First-principles data

HSE06 hybrid DFT predicts that AlO$_{4}$SmSr [I4mm] (remark: 4f levels left out) has a computed energy band gap of 4.92 eV.

r2SCAN meta-GGA gives MnPt$_{7}$Sb$_{2}$ [I4/mmm] a computed energy band gap of 0.00 eV.

HSE06 hybrid DFT predicts that Cd$_{24}$Hg$_{7}$PdTe$_{32}$ [Cmm2] has a computed energy band gap of 0.50 eV.

r2SCAN meta-GGA predicts that Pt$_{3}$Si$_{2}$ [Cmcm] has a computed energy band gap of 0.00 eV.